DFT results

We ran the study of doping limits (r2SCAN, against HSE06's band edges) on Ga12 O17 S1 (Cm) and found that its E$_F$ − E$_V$ at the p-type doping limit is 1.35 eV and its E$_{CBM}$ − E$_{pin}$ for n-type doping is -0.57 eV.
We ran r2SCAN on Hf6 O1 (R$\bar{3}$) and found that its compression modulus is 135 GPa.
When hexagonal Cu$_3$As (11$\bar{2}$1) (P6$_3$cm) is calculated with r2SCAN+rVV10, the γ$_{surf}$ is 0.8 J m⁻².
When Ir1 Ru2 W1 (111) (P4/mmm) is calculated with r2SCAN, the γ$_{surf}$ is 2.8 J m⁻².
When O4 Se1 Zn1 (Pnma) is calculated with r2SCAN+rVV10, the density is 4.72 g/cm3, the ΔE vs. competing phases is -42 meV atom⁻¹ and the crystal binding energy relative to isolated atoms is 3.71 eV per atom.
We ran r2SCAN on the (114) surface of K3Sr2Ca2Bi3F20 (I41/amd) and found that its γ$_{surf}$ is 0.4 J m⁻².
We ran r2SCAN on As1 Mo4 S23 Ta8 (Cm) and found that its mean atomic volume is 20 Å³ per atom.
We ran r2SCAN on Al3 Rh2 Ru2 Ti2 (I4/mmm) and found that its density is 7.66 g/cm3, its ΔE vs. competing phases is 102 meV atom⁻¹, its crystal binding energy relative to isolated atoms is 5.74 eV per atom and its Fermi-level density of states is 0.34 per eV per atom.
When N15 Nb6 Zr7 (C2/m) is calculated with r2SCAN, the mean atomic volume is 12 Å³ per atom.
We ran r2SCAN+rVV10 on B1 Mg3 Sb3 (10$\bar{1}$0) (P6$_3$/m) and found that its VBM depth below vacuum is 4.8 eV.
We ran r2SCAN on Al1 Nb1 Zn2 (P4$_2$/mmc) and found that its theoretical E$_{gap}$ is 0.0 eV.
When Ga1 Ge3 Ni4 (Pm) is calculated with PBEsol, the shear modulus is 62 GPa and the modulus of elasticity in tension is 164 GPa.
We ran r2SCAN on Ga1 Li2 (P6/mmm) (elements: metals) and found that its minimum swap energy ΔE$_{swap}$ over pairs of unlike atoms is 0.50 eV.
When Fe3 Te4 (Fd$\bar{3}$m) is calculated with r2SCAN, the net magnetic moment μ is 0.5 μB per atom.
When CdZn2O3 (R3m) is calculated with HSE06, the theoretical E$_{gap}$ is 1.4 eV.
When Nb3WOs (R-3m) is calculated with r2SCAN, the E$_f$ is -0.2 eV per atom.
When ThFe3Co2 (P6/mmm) is calculated with r2SCAN, the maximum local moment m$_{max}$ is 2.79 μB, the μ_0M_s is 1.31 T, the unsigned degree of spin polarisation at E$_F$ is 59 % and the magnetic energy difference ΔE = E$_{other}$ − E$_{FM}$ (lowest-energy other order) is 113 meV per magnetic atom.
When Nb2 S1 (C2/m) is calculated with r2SCAN+D4, the compression modulus is 142 GPa.
We ran r2SCAN on TmAu2 (I4/mmm) and found that its compression modulus is 118 GPa.
When Al14P8Te9 (P21) is calculated with r2SCAN, the mean atomic volume is 29 Å³ per atom.
We ran r2SCAN on Au4 N2 Ta3 (P6$_3$/mmc) and found that its E$_f$ is -0.6 eV per atom.
When La1 N3 Zr2 (P6$_3$/mmc) is calculated with r2SCAN, the elongation of the crystal's equilibrium form is 1, the flatness of the equilibrium crystal shape is 1, the average surface energy of the equilibrium crystal shape is 1.61 J m⁻², the 5 nm particle formation energy is -1.631 eV per atom and the sphericity of the Wulff shape is 0.92.
When the (10-11) surface of Ca7ZnMn8Te8O48 (P312) is calculated with r2SCAN+U (remark: may be polar), the γ$_{surf}$ is 1.1 J m⁻².
When H3 Na1 O4 Si1 (P$\bar{3}$1c) is calculated with HSE06, the theoretical E$_{gap}$ is 7.1 eV.